formula	system	theory	Zr-O Wiberg bond order (bond to the leaving group)	intrinsic atomic orbital charge on the central Zr [e]	intrinsic atomic orbital charge on the leaving O [e]
second transition state (TS2) in the mechanism by which H2SO4 cleaves the Zr–O bond of Zr(OH)3-OZr(OH)3 (a cluster representing ZrO2) in water	3 further explicit waters, etchant at 1 mol/L, its parts already together, a path on which the metal first binds the new group; at this point: H transfer	ωB97M-V/SMD//B3LYP-D4	0.28	1.72	-0.77